Q: What does GGA-PBEsol give for Pb3Ti2SnO9 (P4mm)?
A: The volume is 13 Å³ per atom.

Q: What does PBE+D3(BJ) give for trigonal Sn2S3Se (P3m1) (+1% biaxial strain in the (0001) plane)?
A: The strain normal to the (0001) plane is -0.817 %.

Task: estimate the GGA-PBEsol result for La2NiZnSb4 (P-4m2) (-2.4% biaxial strain in the (110) plane).
Answer: lattice constant a 4.309 Å, lattice constant c 10.08 Å, density 7.895 g/cm³, mean distance to the nearest neighbour 2.851 Å, shortest distance from Ni to its first shell of neighbours 2.643 Å and longest distance from Ni to its first shell of neighbours 2.643 Å

Task: estimate the GGA-PBE result for trigonal lutetium yttrium nickel antimonide LuY2Ni3Sb3 (P3m1) (-2% uniaxial strain along [11-20]).
Answer: energy relative to the unstrained cell 3.768 meV/atom and uniaxial stress, positive in tension -2.823 GPa